Simulation summary

formula	symmetry	theory	remark	highest optical phonon frequency at Γ [cm^-1]
YCoAl2	Cmcm	DFT-r2SCAN	without LO-TO splitting	355